Calculated properties

| formula | space group | method | theoretical onset–gap separation (E$_{onset}$ − E$_{gap}$) [eV] | threshold energy for direct absorption of 10 per micrometer [eV] | direct-transition absorption coefficient α(589 nm) [per μm] | ideal solar conversion efficiency of a 0.5 micron thick PV cell without phonon-assisted absorption [%] |
|---|---|---|---|---|---|---|
| Rb14Ba2O9 | P-3 | r2SCAN+rVV10 shifted to the HSE06 gap | 0.63 | 3.75 | 0.00 | 3.7 |